* Cu2O(100) with 5.6 bridging OH per nm² (a model of copper's native oxide), reaction C4H12NOSi* + H* → C4H13NOSi at a full inhibitor layer of bis(dimethylamino)dimethylsilane (bound by SiMe2(NMe2)2 + H* → SiC4H12N* + C2H7N; 1.4 per nm²), 1.43 nm² cell: HSE06-D3(BJ)//r2SCAN+rVV10 (remark: r2SCAN+rVV10 missed its lab check on layers' densities and losses; its electronic state is in doubt) reaction energy including product desorption 4.46 eV, product desorption energy 1.97 eV